{"formula": "Nb₄P₅", "sg": "I4/m", "case": "biaxial ε∥ = -0.5%, (001) plane", "xc": "PBEsol", "volume per atom [Å³ per atom]": 16.4}
{"formula": "MoPd₄", "sg": "I4/m", "case": "(001) plane strained biaxially by +3%, remaining dimensions unchanged", "xc": "r²SCAN", "average DOS within approximately ±0.2 eV of the Fermi level [states/eV per atom]": 0.828, "strain energy [meV per atom]": 34.52, "mean biaxial stress (tension positive) [GPa]": 11.45}
{"formula": "RbInAs", "sg": "C2/m", "xc": "HSE06", "calculated band gap Eg [eV]": 0.92}
{"formula": "ZrFe2Sn", "sg": "Fm-3m", "xc": "PBEsol", "incompressibility [GPa]": 190}
{"formula": "InRhU", "sg": "P6̄2m", "case": "biaxial ε∥ = +1.5%, (0001) plane", "xc": "PBEsol+SOC", "magnetization M [μB per atom]": 0.48}
{"formula": "MgRhCo2C", "sg": "P4/mmm", "xc": "mBEEF", "average DOS within approximately ±0.2 eV of the Fermi level [states/eV per atom]": 0.290, "spin polarisation in the vicinity of the Fermi level [%]": -8.14, "largest local spin magnetic moment μ_spin [μB]": 0.742}
{"formula": "Cu₁₂FeIn₃", "sg": "P4/mmm", "xc": "HSE06", "magnetization M [μB per atom]": 0.18}
{"formula": "CsPbInCl6", "sg": "P312", "case": "+1.5% biaxial strain in the (0001) plane", "xc": "HSE06", "length of lattice vector a [Å]": 7.320, "unit cell dimension c [Å]": 7.364, "ρ_calc [g/cc]": 3.244, "mean nearest-neighbor separation [Å]": 2.696, "min. Cl–1NN distance [Å]": 2.543, "maximum first-shell Cl–neighbour separation r_max [Å]": 2.543}
{"formula": "MgNa₄Se₈Si₂Zn", "sg": "Amm2", "case": "pressurized to 3 GPa", "xc": "HSE06", "volume per atom [Å³ per atom]": 25.0}
{"formula": "Hf₄In₅Pt₂", "sg": "P2/m", "xc": "r²SCAN", "min. In–1NN distance [Å]": 2.847, "maximum first-shell In–neighbour separation r_max [Å]": 3.335}
{"formula": "Ag₉Pd", "sg": "P4/m", "xc": "SevenNet-0 (machine-learned potential)", "remark": "without LO-TO splitting", "top zone-centre optical mode [1/cm]": 155}
{"formula": "scandium(III) telluride (Sc₂Te₃)", "sg": "Fddd", "case": "+1.2% [100]/[001] shear strain", "xc": "HSE06", "calculated direct gap Eg,dir [eV]": 0.684, "strain energy [meV per atom]": 0.383, "σ_shear [GPa]": 0.341}
{"formula": "BiPd₈Sn₂", "sg": "C2/m", "case": "+0.8% strain applied along the [100] axis", "xc": "BEEF-vdW", "average DOS within approximately ±0.4 eV of the Fermi level [states/eV per atom]": 0.448}
{"formula": "GeNi₇", "sg": "P6̄m2", "xc": "LDA", "enthalpy of formation [eV per atom]": -0.14}
{"formula": "Al₂C₂Ta", "sg": "C2/c", "xc": "BEEF-vdW", "enthalpy of formation [eV per atom]": 0.03}
{"formula": "BaO₆P₂Sr", "sg": "Cm", "xc": "HSE06", "calculated direct gap Eg,dir [eV]": 1.673}